Simulation summary

With r2SCAN+rVV10, we obtain for one W atom on free-standing graphene with a 21.8° tilt boundary of pentagons and heptagons (where it lands) (remark: the spin state depends on the k-mesh) a Hirshfeld spin moment of W of 4.11 Bohr magnetons and a total magnetic moment of 4.13 Bohr magnetons.
With r2SCAN+rVV10, we obtain for W adatom on a free-standing 1T-TiS2 monolayer containing a single top-layer S vacancy (where it lands from below) (remark: the spin state depends on the k-mesh) a Hirshfeld spin moment of W of 0.02 Bohr magnetons and a total magnetic moment of 1.34 Bohr magnetons.